First-principles data

formula; space group; case; method; remark; result
MnP-type nickel monosilicide; -; -; AM05; doubtful; density of states N(E) averaged over approximately E_F ± 0.2 eV 0.248 states/eV per atom
SrAsH; P2_1/m, No. 11; -1.6% biaxial strain parallel to (010); HSE; -; "maximum distance from Sr to its first-shell neighbors 2.748 Å; strain component in the direction normal to (010) 1.082 %"
Al2B2P3As; P3m1, No. 156; -; BEEF-vdW; without LO-TO splitting; highest phonon wavenumber at q = 0 (without LO–TO splitting) 712 1/cm
aluminium monotelluride; C2/m, No. 12; -; r2SCAN+D3(BJ); -; highest Gamma-point phonon wavenumber of the calculated cell 443.3 1/cm
Na3Ag3Sb2; R-3m, No. 166; -; BLYP; -; mean atomic volume 28 Å³ per atom
LiFeSeS; I2_12_12_1, No. 24; -; AM05; "not the ground state; doubtful"; mean atomic volume 19 Å³ per atom
vacancy-ordered double perovskite cesium hexaiodotellurate(IV); -; -; GGA-PBEsol; without LO-TO splitting; highest phonon wavenumber at q = 0 (without LO–TO splitting) 162 1/cm
ScAgSe2; P-3m1, No. 164; -; GGA-PBEsol; -; K_0 76 GPa
MgCd2ZnS4; P-42m; -; HSE; -; computed bandgap 2.9 eV
TiCrC2; R3m, No. 160; lattice fixed to that of TiMoC2; r²SCAN; without LO-TO splitting; highest phonon wavenumber at q = 0 (without LO–TO splitting) 606 1/cm
WMo2Se2Te4; P3m1, No. 156; under biaxial strain of +2% in the (0001) plane, other dimensions fixed; r2SCAN+rVV10; -; "mean nearest-neighbour (NN) spacing 2.673 Å; distance from tellurium to the closest atom in its first coordination shell 2.717 Å; maximum distance from Te to its first-shell neighbors 2.718 Å"
InAlGaP2Sb; Cm, No. 8; -; GGA-PBEsol; -; formation energy -0.2 eV/atom
K2Ca2BiAs; P4mm, No. 99; under biaxial strain of +1.5% in the (001) plane, other dimensions fixed; DD-r2SCANH; -; computed bandgap 2.1 eV
BaMgPO4F; C2/c, No. 15; -; SevenNet-0+D3(BJ) (machine-learned potential); -; formation energy -3.0 eV/atom
HfGeSe4; I4_1/a, No. 88; +2.4% [100] uniaxial strain; SCAN+rVV10; -; density of states N(E) averaged over approximately E_F ± 0.4 eV 0.260 states/eV per atom
PdZn5; P-62m, No. 189; -; GGA-PBEsol; -; K_0 120 GPa